Simulation summary

r2SCAN predicts that CsRb4Br5 [Immm] has a lattice constant a of 4.943 Å, a lattice constant b of 7.022 Å and a lattice constant c of 24.80 Å.